First-principles data

[DFT-r2SCAN] C4NbTa2W [R3m], (11-20) slab, t_film = 6.2 Å: surface energy = 3.1 J/m2
[DFT-r2SCAN] HgTe3Zn2 [Imm2], (010) slab, t_film = 19.7 Å: surface energy = 0.3 J/m2
[DFT (LDA)] AsIn3S2 [Immm], (010) slab, t_film = 11.1 Å (remark: doubtful: it includes the strain energy of another functional's geometry): surface energy = 0.4 J/m2
[DFT-HSE06] TaNb3Mo [P-1], (100) surface, 10.3 Å film (remark: doubtful: it includes the strain energy of another functional's geometry): surface energy = 2.7 J/m2
[DFT (LDA)] Ti2WRh [P4/mmm], (110) surface, 6.6 Å film (remark: doubtful: it includes the strain energy of another functional's geometry): surface energy = 3.0 J/m2
[HSE03] Sc5HfN6 [C2/m], (010) surface, 14.2 Å film (remark: doubtful: it includes the strain energy of another functional's geometry): surface energy = 2.9 J/m2
[HISS+SOC] RhRuVZn [F-43m], (110) slab, t_film = 8.4 Å (remark: doubtful: it includes the strain energy of another functional's geometry): surface energy = 2.9 J/m2
[EAM (force field)] Fe5NiPt4 [Pmmm], (110) slab, t_film = 6.5 Å: surface energy = 2.3 J/m2
[DFT-PBEsol] YLuO3 [R3c], (11-20) surface, 11.4 Å film: surface energy = 1.4 J/m2
[EAM (force field)] Co3Cu2Al2 [R3m], (11-20) surface, 6.5 Å film: surface energy = 1.6 J/m2
[PBEsol+D3(BJ)] RbPbTlBr6 [P312], (11-20) surface, 3.8 Å film (remark: doubtful: it includes the strain energy of another functional's geometry): surface energy = 0.2 J/m2
[DFT-HSE06] Cu8Fe [I4/mmm], (100) slab, t_film = 7.6 Å (remark: not the ground state; doubtful: it includes the strain energy of another functional's geometry): surface energy = 1.5 J/m2
[DFT-HSE06] CuHfTi [P4/mmm], (110) slab, t_film = 8.6 Å (remark: doubtful: it includes the strain energy of another functional's geometry): surface energy = 2.1 J/m2
[mBEEF] HfP2Y [R-3m], (11-20) slab, t_film = 3.8 Å (remark: doubtful: it includes the strain energy of another functional's geometry): surface energy = 1.3 J/m2
[DFT-HSE06] MgTiZr2 [P4/mmm], (110) slab, t_film = 8.5 Å (remark: doubtful: it includes the strain energy of another functional's geometry): surface energy = 1.6 J/m2
[DFT-r2SCAN] IrSbP [P21/c], (010) surface, 9.3 Å film: surface energy = 1.4 J/m2
[MACE-MPA-0 (machine-learned potential)] Al2HfTi2 [P4/mbm], (100) slab, t_film = 7.4 Å: surface energy = 1.8 J/m2
[DFT-PBEsol] Pd6Sb2Sn [P-62m], (10-10) slab, t_film = 12.9 Å: surface energy = 1.2 J/m2
[DFT-PBEsol] S2Sr [C2/c], (010) slab, t_film = 9.0 Å: surface energy = 0.7 J/m2
[DFT-PBEsol] HNaS [R3m], (11-20) slab, t_film = 19.9 Å: surface energy = 0.3 J/m2
[TM] Cd3Mg2Te5 [C2], (100) slab, t_film = 20.4 Å (remark: doubtful: it includes the strain energy of another functional's geometry): surface energy = 0.6 J/m2
[DFT-PBEsol] TeTi2 [I4/mmm], (100) slab, t_film = 8.7 Å: surface energy = 1.6 J/m2
[DFT-PBEsol] Ca4Pt2Pd [R-3m], (0001) surface, 7.9 Å film: surface energy = 0.6 J/m2
[mBEEF] AlPd2Pt [I4/mcm], (101) slab, t_film = 8.9 Å (remark: doubtful: it includes the strain energy of another functional's geometry): surface energy = 1.6 J/m2